When the band of the O-H stretch of OH bonded to Al (2 modes per cell) at the reacting site before the step Al-O-H* + HfCl4 → Al-O-HfCl3* + HCl (earlier: AlMe3 monomer binds at O-H and loses Me as CH4, then H2O replaces the grafted group's Me with OH, releasing CH4 (twice)) on Q³ α-cristobalite SiO₂(101) surface (4.9 SiOH nm⁻²) (computational cell 1.6 nm² in area) is calculated with rev-vdW-DF2 (remark: not checked against measurements), the infrared intensity (per cell, field normal to the surface) is 52 km/mol.